Crystal & Space group & Case & experiment & Method & Remark & Result \\
\hline
PdCoPt & I4mm & - & - & EAM (force field) & - & elastic constant C44 97.32 GPa; Poisson's ratio (Hill average) 0.367; longitudinal speed of sound in a polycrystal 4.742 km/s; transverse speed of sound in a polycrystal 2.175 km/s; elastic Debye temperature 305.9 K \\
Ga$_{2}$InP$_{2}$As & Imm2 & - & - & GFN1-xTB (tight binding) & - & lowest optical phonon at the zone centre (negative if imaginary) 50.46 cm⁻¹ \\
ordered SnS$_{0.2}$Se$_{0.2}$Te$_{0.6}$ & I4mm & - & - & DFT (PBE) & - & density 5.868 g/cm³; mean distance to the nearest neighbour 2.940 Å; lattice constant a 4.430 Å; lattice constant c 31.36 Å; mean distance from the Sn site to its 6 nearest neighbours 3.139 Å \\
TaPb$_{2}$ScO$_{6}$ & Amm2 & - & - & DFT-LDA & - & computed band gap 2.75 eV \\
wurtzite InN & - & (0001)-plane biaxial strain: -0.8% & unstrained InN (P63mc): band gap = 0.7 eV (300 K, direct) & DFT (PBEsol) & - & computed band gap 0.00 eV \\
Y$_{4}$Te$_{3}$ & R-3m & - & - & rVV10 & - & volume 31.2 Å³/atom \\
SnSi$_{3}$O$_{8}$ & P3 & at 1.5 GPa & - & GLLB-SC & - & mean electron effective mass 0.87 m_e \\
O3-CoNaO$_{2}$ & - & +0.8% uniaxial strain parallel to [1-100] & - & DFT (r2SCAN) & doubtful & energy relative to the unstrained cell 0.559 meV/atom \\